First-principles data

α-SmB₃O₆ by r2SCAN (remark: without LO-TO splitting) → top optical phonon 1445 cm-1
cubic La₂O₃ [Ia-3] by r2SCAN → mean on site force constant (La) 198 N/m, mean on site force constant (O) 111 N/m
CaSi₇N₁₀ [Pc] by r2SCAN → elastic constant (C11) 266 GPa, elastic constant (C12) 148 GPa, elastic constant (C13) 86.0 GPa, elastic constant (C22) 297 GPa, elastic constant (C23) 71.8 GPa, elastic constant (C33) 335 GPa
InMgAgSe₃ [Cm] by r2SCAN+rVV10 → percent change of axes for 1 percent of volume (a) 0.30, percent change of axes for 1 percent of volume (b) 0.34, percent change of axes for 1 percent of volume (c) 0.34
manganocolumbite (Nb₂MnO₆) by HSE06 → electronic permittivity 4.83, refractive index 2.20, birefringence 0.109, reflectance below the gap 0.140, electronic polarisability 14.2 Å³ per formula unit
HgNa₂O₂ [I4/mmm] by r2SCAN → mean on site force constant (Na) 57 N/m, mean on site force constant (Hg) 251 N/m, mean on site force constant (O) 158 N/m
BiO(NO3) [Aem2] by r2SCAN and r2SCAN+rVV10 → highest polar longitudinal frequency 1641 cm-1
MgBeSi2P4 [I-4] by r2SCAN (remark: signs depend on the cell's orientation) → piezoelectric strain coefficient (d14) -0.2 pC/N, piezoelectric strain coefficient (d15) 0.9 pC/N, piezoelectric strain coefficient (d31) 0.2 pC/N, piezoelectric strain coefficient (d36) -0.3 pC/N
α-CdSO4 [Pmn21] by r2SCAN → mean on site force constant (Cd) 122 N/m, mean on site force constant (S) 1206 N/m, mean on site force constant (O) 359 N/m
Bi₂SeS₂ [Immm] by r2SCAN + spin-orbit coupling (remark: The undoped crystal's own electrons and holes change the coefficient by 10 μV/K or more up to 10¹⁹ per cm³ at 600 K and up to 10²⁰ at 900 K, and the second set's often at heavier doping and lower temperature too. Those values, of which some even have their sign reversed, hang on the gap, and on giving electrons and holes the same relaxation time. r2SCAN usually makes a gap too narrow. HSE06 gives these bands a gap of 0.41 eV) → undoped Seebeck coefficient (300 K) 6 μV/K, undoped Seebeck coefficient (600 K) -43 μV/K, undoped Seebeck coefficient (900 K) -69 μV/K
diopside (MgCaSi₂O₆) by r2SCAN → highest phonon frequency 1154 cm-1, highest longitudinal phonon frequency at gamma 1136 cm-1, mean phonon frequency 480 cm-1, Debye temperature of the mean phonon frequency 922 K, widest phonon gap 151 cm-1, zero point energy 89.4 meV/atom; vs expt.: Debye temperature = 662 K (298 K, from elastic constants)
Cr₄GaCoS₈ [F-43m] by r2SCAN (remark: without LO-TO splitting) → top optical phonon 382 cm-1
PtCa₆O₈ [Fm-3m] by r2SCAN → rms displacement along one axis at 298 K (Ca) 0.073 Å, rms displacement along one axis at 298 K (Pt) 0.056 Å, rms displacement along one axis at 298 K (O) 0.075 Å
GaBa₂HP₄O₁₄ [P-1], p-type carriers by HSE06 + spin-orbit coupling → Seebeck coefficient at 900 K (doping 1e+18 per cm³) 804 μV/K, Seebeck coefficient at 900 K (doping 1e+19 per cm³) 605 μV/K, Seebeck coefficient at 900 K (doping 1e+20 per cm³) 407 μV/K, Seebeck coefficient at 900 K (doping 1e+21 per cm³) 208 μV/K
AuSiP [R3m], at 600 K by r2SCAN → frequency below which heat is carried in 100 nm grains (50%) 145 cm-1, frequency below which heat is carried in 100 nm grains (90%) 228 cm-1
Ba2YOsO6 [Fm-3m] by r2SCAN and HSE06 → static permittivity 22.1